First-principles data

formula, symmetry, case, theory, remark, result
C₁₆H₂₄Mn₂N₂O₁₀, "P1̄, no. 2", -, r2SCAN+rVV10, without LO-TO splitting, highest optical phonon frequency at Γ 3169 cm^-1
LiHoS2, R-3m, -, r2SCAN, -, highest polar LO phonon frequency 362 cm^-1
AgIn5Se4S4, P-42m, holes, HSE06 with spin–orbit coupling, -, "S (300 K, doping 1e+18 cm⁻³) 660 uV/K; S (300 K, doping 1e+19 cm⁻³) 461 uV/K; S (300 K, doping 1e+20 cm⁻³) 263 uV/K; S (300 K, doping 1e+21 cm⁻³) 78 uV/K"
In₃AlAs₄, "P4̄3m, no. 215", -, r2SCAN with spin–orbit coupling, "The undoped crystal's own electrons and holes change the coefficient by 10 μV/K or more up to 10¹⁸ per cm³ at 900 K, and the second set's often at heavier doping and lower temperature too. Those values hang on the gap, and on giving electrons and holes the same relaxation time. r2SCAN usually makes a gap too narrow. HSE06 gives these bands a gap of 0.93 eV", thermoelectric power of the undoped crystal at 600 K with density-of-states scattering -516 uV/K; thermoelectric power of the undoped crystal at 900 K with density-of-states scattering -328 uV/K